r2SCAN+rVV10//rev-vdW-DF2 gives the reaction of adsorbed Al(CH3) with adsorbed H to form adsorbed Al and adsorbed CH4 on Al-terminated NiAl(100) (remark: this method puts whole depositions too far uphill) a reaction energy at infinite separation of the adsorbed species of 0.47 eV.